Calculated properties

## H-transfer step from adsorbed CH3C to the Pt(111) surface, CH3C* → CH2C* + H*
harmonic transition-state theory on optB88-vdW//rev-vdW-DF2 results
remark: the same calculation in rev-vdW-DF2 missed its lab check on barriers
log10(k_1/s⁻¹), forward step, T = 200 °C: 0.9
log10(k_1/s⁻¹), forward step, T = 300 °C: 3.0
log10(k_1/s⁻¹), forward step, T = 400 °C: 4.5
log10 k_b (s⁻¹ per site, unit coverages) at 300 °C: 6.3

## H atom transfer from adsorbed SiHCH2CHCH2 to the Si-terminated NiSi2(111) surface, leaving SiCH2CHCH2*
harmonic transition-state theory on rev-vdW-DF2 results
remark: this method missed its lab check on barriers
log10(k_1/s⁻¹), forward step, T = 200 °C: 5.7
log10(k_1/s⁻¹), forward step, T = 300 °C: 7.0
log10(k_1/s⁻¹), forward step, T = 400 °C: 7.9
log10 k_b (s⁻¹ per site, unit coverages) at 300 °C: 8.2

## H-transfer step from adsorbed CH2C(CH2)OH to the Ni(111) surface, CH2C(CH2)OH* → CH2C(CH)OH* + H*
harmonic transition-state theory on r²SCAN+rVV10//rev-vdW-DF2 results
remark: the same calculation in rev-vdW-DF2 missed its lab check on barriers
log10(k_1/s⁻¹), forward step, T = 200 °C: 8.1
log10(k_1/s⁻¹), forward step, T = 300 °C: 9.0
log10(k_1/s⁻¹), forward step, T = 400 °C: 9.6
log10 k_b (s⁻¹ per site, unit coverages) at 300 °C: 7.8

## surface reaction CH3C(C)CH(ads) + O(ads) → CH3C(C)C(ads) + OH(ads) on Ru(0001)
harmonic transition-state theory on r²SCAN+rVV10//rev-vdW-DF2 results
remark: the same calculation in rev-vdW-DF2 missed its lab check on barriers
log10 of the forward reaction rate per site in s⁻¹ at unit coverages and 200 °C: -5.1
log10 of the forward reaction rate per site in s⁻¹ at unit coverages and 300 °C: -1.9
log10 of the forward reaction rate per site in s⁻¹ at unit coverages and 400 °C: 0.4
log10 k_b (s⁻¹ per site, unit coverages) at 300 °C: 5.0

## elementary step CH2CC(C)CHCHC* → CH2CCCHCHC* + C* on NiSi(111) with mixed Ni/Si termination
harmonic transition-state theory on rev-vdW-DF2 results
remark: this method missed its lab check on barriers
log10(k_1/s⁻¹), forward step, T = 200 °C: -2.8
log10(k_1/s⁻¹), forward step, T = 300 °C: -0.1
log10(k_1/s⁻¹), forward step, T = 400 °C: 1.7

## surface reaction CH3C(CH2)CH2(ads) → tmm(ads) + H(ads) on Mo(111), tmm: trimethylenemethane
harmonic transition-state theory on r²SCAN+rVV10//rev-vdW-DF2 results
remark: the same calculation in rev-vdW-DF2 missed its lab check on barriers
log10(k_1/s⁻¹), forward step, T = 200 °C: 9.9
log10(k_1/s⁻¹), forward step, T = 300 °C: 10.4
log10(k_1/s⁻¹), forward step, T = 400 °C: 10.7
log10 k_b (s⁻¹ per site, unit coverages) at 300 °C: 5.0

## surface reaction CH2NH(ads) → CHNH(ads) + H(ads) on C49-TiSi2(021) with Si termination (lattice parameters a < c < b)
harmonic transition-state theory on optB88-vdW//rev-vdW-DF2 results
remark: the same calculation in rev-vdW-DF2 missed its lab check on barriers; the surface itself rearranges
log10(k_1/s⁻¹), forward step, T = 200 °C: 5.1
log10(k_1/s⁻¹), forward step, T = 300 °C: 6.5
log10(k_1/s⁻¹), forward step, T = 400 °C: 7.5

## Ta(N(CH3)2)4(ad) → Ta(N(CH3)2)3(ad) + N(CH3)2(ad) on Al3Ta(110) (Al-terminated)
harmonic transition-state theory on optB88-vdW//rev-vdW-DF2 results
remark: the same calculation in rev-vdW-DF2 missed its lab check on barriers; the barrier may be too low, as DFT didn't follow the whole path
log10(k_1/s⁻¹), forward step, T = 200 °C: 7.6
log10(k_1/s⁻¹), forward step, T = 300 °C: 8.6
log10(k_1/s⁻¹), forward step, T = 400 °C: 9.3
log10 k_b (s⁻¹ per site, unit coverages) at 300 °C: -1.8

## surface reaction CH2C(O)O(ads) + O(ads) → CHC(O)O(ads) + OH(ads) on Rh(111)
harmonic transition-state theory on optB88-vdW//rev-vdW-DF2 results
remark: the same calculation in rev-vdW-DF2 missed its lab check on barriers
log10 of the forward reaction rate per site in s⁻¹ at unit coverages and 200 °C: -4.0
log10 of the forward reaction rate per site in s⁻¹ at unit coverages and 300 °C: -1.0
log10 of the forward reaction rate per site in s⁻¹ at unit coverages and 400 °C: 1.1
log10 k_b (s⁻¹ per site, unit coverages) at 300 °C: 2.9

## reaction CuO(dmap)* → Cu(dmap)* + O* on Cu(111), dmap: 1-dimethylamino-2-propoxide
harmonic transition-state theory on optB88-vdW//rev-vdW-DF2 results
remark: the same calculation in rev-vdW-DF2 missed its lab check on barriers; the saddle has no imaginary mode on a rigid slab
log10(k_1/s⁻¹), forward step, T = 200 °C: 9.6
log10(k_1/s⁻¹), forward step, T = 300 °C: 10.1
log10(k_1/s⁻¹), forward step, T = 400 °C: 10.4
log10 k_b (s⁻¹ per site, unit coverages) at 300 °C: 11.8

## reaction Cu(cod)* → Cu(cyclo[CH2CH2CHCHCH2CHCHCH])* + H* on Al-terminated θ-CuAl2(001), cod: 1,5-cyclooctadiene
harmonic transition-state theory on RPBE//rev-vdW-DF2 results
remark: the barrier may be too low, as DFT didn't follow the whole path
log10(k_1/s⁻¹), forward step, T = 200 °C: 3.0
log10(k_1/s⁻¹), forward step, T = 300 °C: 4.9
log10(k_1/s⁻¹), forward step, T = 400 °C: 6.3
log10 k_b (s⁻¹ per site, unit coverages) at 300 °C: 5.4

## the reaction Rh(acac)(CO)* → Rh(CO)* + acac* on Si-terminated MnP-type RhSi(011) (axes b < a < c), acac: acetylacetonate
harmonic transition-state theory on rev-vdW-DF2 results
remark: this method missed its lab check on barriers
log10(k_1/s⁻¹), forward step, T = 200 °C: 2.0
log10(k_1/s⁻¹), forward step, T = 300 °C: 3.9
log10(k_1/s⁻¹), forward step, T = 400 °C: 5.2
log10 k_b (s⁻¹ per site, unit coverages) at 300 °C: 4.9

## I atom transfer from adsorbed AlFI to the Al-terminated Al3Ti(110) surface, leaving AlF*
harmonic transition-state theory on optB88-vdW//rev-vdW-DF2 results
remark: the same calculation in rev-vdW-DF2 missed its lab check on barriers
log10(k_1/s⁻¹), forward step, T = 200 °C: 10.4
log10(k_1/s⁻¹), forward step, T = 300 °C: 10.8
log10(k_1/s⁻¹), forward step, T = 400 °C: 11.2
log10 k_b (s⁻¹ per site, unit coverages) at 300 °C: 12.6

## bond-breaking step that turns adsorbed CH3I into adsorbed CH3 plus iodine adatom on Al/Ir-terminated IrAl(110)
harmonic transition-state theory on optB88-vdW//rev-vdW-DF2 results
remark: the same calculation in rev-vdW-DF2 missed its lab check on barriers
log10(k_1/s⁻¹), forward step, T = 200 °C: 4.5
log10(k_1/s⁻¹), forward step, T = 300 °C: 6.0
log10(k_1/s⁻¹), forward step, T = 400 °C: 7.0
log10 k_b (s⁻¹ per site, unit coverages) at 300 °C: -3.8
log10 γ at 300 °C, γ = reaction probability per gas-surface collision: -1.9

## the reaction Mo(HCl)NCl4* → MoNCl4* + HCl* on Mo/N-terminated β-Mo2N(001)
harmonic transition-state theory on rev-vdW-DF2 results
remark: this method missed its lab check on barriers; only an estimate, as no saddle converged
log10(k_1/s⁻¹), forward step, T = 200 °C: 10.6
log10(k_1/s⁻¹), forward step, T = 300 °C: 11.0
log10(k_1/s⁻¹), forward step, T = 400 °C: 11.3
log10 k_b (s⁻¹ per site, unit coverages) at 300 °C: 7.7

## F-transfer step from adsorbed AlH2F to the W(110) surface, AlH2F* → AlH2* + F*
harmonic transition-state theory on rev-vdW-DF2 results
remark: this method missed its lab check on barriers
log10(k_1/s⁻¹), forward step, T = 200 °C: 0.1
log10(k_1/s⁻¹), forward step, T = 300 °C: 2.3
log10(k_1/s⁻¹), forward step, T = 400 °C: 3.8
log10 k_b (s⁻¹ per site, unit coverages) at 300 °C: 10.8
log10 γ at 300 °C, γ = reaction probability per gas-surface collision: 0.0

## decomposition of adsorbed CCC to adsorbed C2 and adsorbed atomic carbon on Si-terminated Mo3Si(110)
harmonic transition-state theory on RPBE//rev-vdW-DF2 results
log10(k_1/s⁻¹), forward step, T = 200 °C: 2.5
log10(k_1/s⁻¹), forward step, T = 300 °C: 4.4
log10(k_1/s⁻¹), forward step, T = 400 °C: 5.8
log10 k_b (s⁻¹ per site, unit coverages) at 300 °C: 6.4

## H-transfer step from adsorbed CHCHCHCHC to the Co(0001) surface, CHCHCHCHC* → CCHCHCHC* + H*
harmonic transition-state theory on optB88-vdW//rev-vdW-DF2 results
remark: the same calculation in rev-vdW-DF2 missed its lab check on barriers
log10(k_1/s⁻¹), forward step, T = 200 °C: 11.5
log10(k_1/s⁻¹), forward step, T = 300 °C: 11.9
log10(k_1/s⁻¹), forward step, T = 400 °C: 12.2
log10 k_b (s⁻¹ per site, unit coverages) at 300 °C: 7.4

## the reaction Co(NO)* → Co* + NO* on Si-terminated CoSi2(111) precovered with 2.7 Co per nm², 1.12 nm² cell
harmonic transition-state theory on r²SCAN+rVV10//rev-vdW-DF2 results
remark: the same calculation in rev-vdW-DF2 missed its lab check on clean surfaces' barriers; may include the slab's own magnetism; the program warned about an electronic state
log10(k_1/s⁻¹), forward step, T = 200 °C: -4.6
log10(k_1/s⁻¹), forward step, T = 300 °C: -1.6
log10(k_1/s⁻¹), forward step, T = 400 °C: 0.6
log10 k_b (s⁻¹ per site, unit coverages) at 300 °C: -1.8

## reaction Ta(Cp)* → Ta* + (Cp)* on N-terminated ε-TaN(10-11)
harmonic transition-state theory on r²SCAN+rVV10//rev-vdW-DF2 results
remark: the same calculation in rev-vdW-DF2 missed its lab check on barriers; the saddle has no imaginary mode on a rigid slab
log10(k_1/s⁻¹), forward step, T = 200 °C: -20.4
log10(k_1/s⁻¹), forward step, T = 300 °C: -14.8
log10(k_1/s⁻¹), forward step, T = 400 °C: -10.8
log10 k_b (s⁻¹ per site, unit coverages) at 300 °C: -2.6

## reaction IrO(cod)* → IrO* + cod* on Ir(111), cod: 1,5-cyclooctadiene
harmonic transition-state theory on r²SCAN+rVV10//rev-vdW-DF2 results
remark: the same calculation in rev-vdW-DF2 missed its lab check on barriers
log10(k_1/s⁻¹), forward step, T = 200 °C: -7.4
log10(k_1/s⁻¹), forward step, T = 300 °C: -3.5
log10(k_1/s⁻¹), forward step, T = 400 °C: -0.8
log10 k_b (s⁻¹ per site, unit coverages) at 300 °C: -3.6

## reaction O2* → 2 O* on Al-terminated RuAl(100) precovered with 16.7 O per nm², 1.07 nm² of surface per periodic cell
harmonic transition-state theory on RPBE//rev-vdW-DF2 results
remark: the surface itself rearranges; the layer rearranges into a lower form than its reference; it may split as it lands; the layer has a lower arrangement that the search missed; the barrier may be too high, as the path starts above the reactants' lowest state; counts from the reactant's rearranged layer; the top may be too high, as its layer is in a higher form than the reactant's; no saddle was found on the path
log10(k_1/s⁻¹), forward step, T = 200 °C: 10.8
log10(k_1/s⁻¹), forward step, T = 300 °C: 11.3
log10(k_1/s⁻¹), forward step, T = 400 °C: 11.6

## SiClCH3* → CH3* + SiCl* on Si-terminated IrSi(011) (b < a < c)
harmonic transition-state theory on RPBE//rev-vdW-DF2 results
log10(k_1/s⁻¹), forward step, T = 200 °C: 3.2
log10(k_1/s⁻¹), forward step, T = 300 °C: 4.9
log10(k_1/s⁻¹), forward step, T = 400 °C: 6.1
log10 k_b (s⁻¹ per site, unit coverages) at 300 °C: 3.6

## reaction Ti(CH3CH(CH3)O)4(NH)* + H* → Ti(CH3CH(CH3)O)3(NH)* + CH3CH(CH3)OH* on N/Ti-terminated TiN(100)
harmonic transition-state theory on optB88-vdW//rev-vdW-DF2 results
remark: the same calculation in rev-vdW-DF2 missed its lab check on barriers; the saddle is only one stage's, and another may be higher; DFT didn't follow the whole path
log10 of the forward reaction rate per site in s⁻¹ at unit coverages and 200 °C: 1.4
log10 of the forward reaction rate per site in s⁻¹ at unit coverages and 300 °C: 3.5
log10 of the forward reaction rate per site in s⁻¹ at unit coverages and 400 °C: 4.9
log10 k_b (s⁻¹ per site, unit coverages) at 300 °C: 7.7